WF3/W(110)
functional: rev-vdW-DF2
shortest bond from adsorbate W to surface W: 2.59 Å
shortest bond from adsorbate F to surface W: 2.15 Å
longest W-F bond length within the adsorbate: 2.02 Å